Calculated properties

## alpha-quartz SiO2 in P3221, P on Si's site next to P on Si's site, charge +1, spin 1/2, about C1 symmetry, nucleus: O with 1 P at 1.56 Å and 1 Si at 1.65 Å, 1.56 Å from the atom with the most spin
HSE results
remark: this charge is never the stable one
p-orbital spin population in the atom's PAW sphere: 0.031 electrons

## gaseous Al(NEt2)⁺, doublet, cation of: (diethylamido)aluminium
ωB97X-D3(BJ) results
Al-N internuclear distance: 1.739 Å